Q: What does rVV10 give for a sheet of GeSb2Se2Te2 (remark: doubtful)?
A: The electron affinity is 5.69 eV.

Q: What does PET-OMat-S (machine-learned potential) give for In3Ga2Sb3As2 (space group Imm2) (remark: without LO-TO splitting)?
A: The top optical phonon is 212 cm-1.

Task: estimate the DFT (PBE) result for a sheet of ZrHfS4 (remark: doubtful).
Answer: mean electron mass 0.44 m_e

Q: What does PET-OMat-S (machine-learned potential) give for ZrHfCN (space group Pm, monoclinic)?
A: The lowest optical phonon at the zone centre (negative if imaginary) is 92.05 cm⁻¹.

Task: estimate the DFT (PBEsol) result for HfSnSi2O8 (space group I-4m2).
Answer: lattice constant a 6.552 Å, lattice constant c 6.012 Å, density 6.194 g/cm³ and mean distance to the nearest neighbour 1.713 Å

Task: estimate the DFT (PBEsol) result for NaK3Te2O8 (space group P-3m1, trigonal) (remark: without LO-TO splitting).
Answer: top optical phonon 818 cm-1

Task: estimate the r2SCAN meta-GGA result for Sn2HfPb3O9 (space group Cmmm, orthorhombic) (remark: doubtful).
Answer: hole mass (harmonic mean over directions) 1.759 m_e

Q: What does DFT (PBEsol) give for HfCuBaO4 (space group I4mm, tetragonal) (under 8 GPa pressure)?
A: The lattice constant a is 3.730 Å, the lattice constant c is 12.60 Å, the density is 8.399 g/cm³, the mean distance to the nearest neighbour is 2.052 Å and the mean distance from the Hf site to its 4 nearest neighbours is 2.079 Å.

Q: What does DFT-LDA give for rock-salt NbC (space group Fm-3m)?
A: The density of states within about 0.2 eV of the Fermi level is 0.363 states/eV per atom.

Task: estimate the PBE+D2 result for ZrS2 (space group I4_1/amd, tetragonal).
Answer: computed smallest direct gap 0.531 eV

Task: estimate the SevenNet-0 (machine-learned potential) result for MoTa6 (space group C2/m, monoclinic).
Answer: volume 17.9 Å³/atom

Q: What does DFT (PBEsol) give for InBNP (space group P3m1, trigonal) (using the GaBNP cell parameters)?
A: The elastic constant C11 is 371.6 GPa, the elastic constant C12 is 166.9 GPa, the elastic constant C13 is 161.9 GPa, the elastic constant C33 is 618.3 GPa and the elastic constant C44 is -7.63 GPa.